Simulation summary

ZnN$_6$ (C2), +0.8% biaxial strain parallel to (010); PBEsol; harmonic average of the effective mass of holes over crystal directions 1.802 mₑ; ΔE vs. the undeformed cell 0.007 meV/atom; mean biaxial stress (tension positive) 0.230 GPa
ordered GeSe$_{0.5}$Te$_{0.5}$ (Pmn2$_1$), -1.2% biaxial strain parallel to (010); LDA (remark: doubtful: the gap is so narrow that the bands may be inverted); harmonic average of the effective mass of holes over crystal directions 0.183 mₑ
SeS (P1), +1% biaxial strain parallel to (001); LDA (remark: doubtful); harmonic average of the effective mass of holes over crystal directions 0.857 mₑ
Sr$_2$BiSbO$_6$ (R$\bar{3}$), lattice parameters set to Ca$_2$BiSbO$_6$ values; PBEsol (remark: doubtful); harmonic average of the effective mass of holes over crystal directions 1.063 mₑ
Pb2Sn6Se7S (Cm); r2SCAN+rVV10; harmonic average of the effective mass of holes over crystal directions 0.179 mₑ
LuScTa$_2$O$_8$ (P2), under biaxial strain of +1.5% in the (100) plane, other dimensions fixed; LAK; harmonic average of the effective mass of holes over crystal directions 2.302 mₑ
K2TiBr4I2 (C2/m); LDA; harmonic average of the effective mass of holes over crystal directions 0.726 mₑ
Cs$_2$HI (P4/mbm); MS2; harmonic average of the effective mass of holes over crystal directions 3.650 mₑ
CS$_2$ (P4$_2$/mnm), at 2 GPa; r2SCAN+D3(BJ) (remark: doubtful); harmonic average of the effective mass of holes over crystal directions 0.778 mₑ
La$_2$ZrN$_2$Se$_2$ (I4/mmm); PBEsol; harmonic average of the effective mass of holes over crystal directions 0.301 mₑ; G$_H$ 63.67 GPa; polycrystalline Young's modulus (Hill) 159.9 GPa; elastic modulus C$_{11}$ 250.1 GPa; elastic modulus C$_{12}$ 98.23 GPa
ordered CaAl$_{1.5}$Ga$_{0.5}$Se$_4$ (Pm); PBEsol; harmonic average of the effective mass of holes over crystal directions 0.577 mₑ
Ta4Ir5P5 (I-4), at 4 GPa; r2SCAN (remark: doubtful); harmonic average of the effective mass of holes over crystal directions 2.319 mₑ
Cs$_2$NaNF$_6$ (Fm$\bar{3}$m), at 6 GPa; SCAN+rVV10; harmonic average of the effective mass of holes over crystal directions 6.804 mₑ
Li$_2$BaSiO$_4$ (I$\bar{4}$2m), +2% biaxial strain parallel to (100); PBEsol+D3(BJ) (remark: doubtful); harmonic average of the effective mass of holes over crystal directions 1.185 mₑ
SO$_2$ (Aea2), at 2 GPa; GLLB-SC; harmonic average of the effective mass of holes over crystal directions 1.882 mₑ
K$_5$AgO$_2$Po (P4/mmm); PBEsol; harmonic average of the effective mass of holes over crystal directions 1.457 mₑ; G$_H$ 10.79 GPa; polycrystalline Young's modulus (Hill) 27.98 GPa; elastic modulus C$_{11}$ 41.47 GPa; elastic modulus C$_{12}$ 8.91 GPa